{"formula": "orthorhombic MgCeRbTe₃", "sg": "No. 63", "xc": "r2SCAN+rVV10", "magnitude of the Mg quadrupole coupling constant [MHz]": 4.60, "highest nuclear quadrupole resonance frequency of magnesium [MHz]": 1.38}